First-principles data

## Fe$_6$CoNi in Amm2
DFT (PBEsol) results
DOS near E$_F$ (about ±0.2 eV): 0.917 states/eV per atom
spin polarization near E$_F$: -45.04 %
largest local magnetic moment (spin contribution): 2.590 Bohr magnetons

## Ag$_5$CdSn$_2$ in Pmm2, -1% uniaxial strain along [100]
DFT (PBEsol) results
DOS near E$_F$ (about ±0.2 eV): 0.245 states/eV per atom
E$_{strain}$: 0.386 meV/atom
uniaxial stress σ (positive in tension): -0.699 GPa

## Au3Ag3Sn2 in P-6m2, on the lattice of Au3Cu3Sn2
DFT (PBE) results
DOS near E$_F$ (about ±0.2 eV): 0.253 states/eV per atom

## CdSnSTe in R3m
DFT-LDA results
DOS near E$_F$ (about ±0.2 eV): 0.156 states/eV per atom
⟨v$_F$⟩: 4.763 10⁵ m/s